When Zn2Al3 (C2/m, No. 12) is calculated with DFT-PBEsol, the smallest interatomic separation is 2.771 Å.